Simulation summary

Crystal & Space group & Functional & Compression modulus [GPa] \\
\hline
hexagonal ZrZnAl & P6̄m2, No. 187 & r²SCAN & 117 \\
orthorhombic SrHgGeSe₄ & Ama2, No. 40 & r2SCAN+rVV10 & 36 \\
tetragonal HfV₂Ga₄ & I4/mmm, No. 139 & r²SCAN & 129 \\
tetragonal MgZrSb & P4/nmm, No. 129 & r²SCAN & 74 \\
monoclinic AgZn₃F₈ & Cm, No. 8 & r²SCAN & 45 \\
orthorhombic Ti₃Pt₄Si₄ & Immm, No. 71 & r²SCAN & 193 \\
Ca3AlP3 & Pnma & r²SCAN & 55 \\
tetragonal La₂RhPt₃Ga₄ & P4̄m2, No. 115 & r²SCAN & 130 \\
monoclinic Li₂PbO₃ & C2/c, No. 15 & r²SCAN & 84 \\
NiPd3Ga4 & R3 & r²SCAN & 151 \\
orthorhombic Mg₅Rh₆Sb & Immm, No. 71 & r²SCAN & 140 \\
Sc4Rh2InGa & R-3m & r²SCAN & 111 \\